{"formula": "magnesium mercury zinc selenide (Mg2HgZnSe4)", "sg": "I-42m", "case": "(110) facet", "xc": "band alignment in G0W0 (on r2SCAN's bands)", "remark": "from the mean of two faces 0.4 eV apart", "ionisation potential of the most stable crystal face from one-shot GW [eV]": 7.14, "electron affinity from one-shot GW [eV]": 4.59}
{"formula": "double perovskite neodymium magnesium titanate", "xc": "a search for surface states (r2SCAN)", "remark": "may differ on a face or cut of like energy; 4f levels left out", "theoretical intrusion of empty surface bands into the bulk gap [eV]": 0.00, "theoretical intrusion of filled surface bands into the bulk gap [eV]": 0.52, "theoretical energy range of the band gap covered by surface states [eV]": 0.52}
{"formula": "InSbTe3", "sg": "P2_1/m", "xc": "r2SCANh", "average volume per atom [Å^3/atom]": 33}
{"formula": "SnMoO4", "sg": "I41md", "xc": "r2SCAN", "formation energy per atom [eV/atom]": -1.9}
{"formula": "MgZn2Te2S", "sg": "Imm2", "xc": "HSE06", "theoretical smallest valence-to-conduction band separation at the same k-point [eV]": 2.63, "theoretical band gap including spin-orbit coupling [eV]": 2.46}
{"formula": "chalcopyrite-ordered Ga2SbAs(110)", "xc": "r2SCAN+rVV10", "specific surface energy [J/m2]": 0.8}
{"formula": "Sn8Ge15ReO48", "sg": "P1", "xc": "r2SCAN", "theoretical band gap [eV]": 0.0}
{"formula": "Ti2GeO6", "sg": "P-31m", "case": "neutral O vacancy, O-rich", "xc": "r2SCAN", "formation enthalpy [eV]": 4.2}